Calculated properties

Calculations on the band of the O-H stretch of OH bonded to Hf and Si (one mode per cell) at the reacting site before the step Hf-O-H* + Hf(NMe2)4 → Hf-O-Hf(NMe2)3* + HNMe2 (earlier: HfCl4 binds at O-H and loses Cl as HCl, then H2O replaces the grafted group's Cl with OH, releasing HCl (three times)) on hydroxylated (101) face of α-cristobalite SiO2 with 4.9 OH nm⁻² present as single silanols (cell area 1.6 nm²) with rev-vdW-DF2 (remark: such values missed their lab check in r2SCAN+rVV10) yield a harmonic wavenumber of 3574 cm-1.